Calculated properties

| Crystal | Space group | Theory | Magnetic moment [μB/atom] |
|---|---|---|---|
| MoVS2Se2 | P-6m2 | HSE06+D3(BJ) | 0.17 |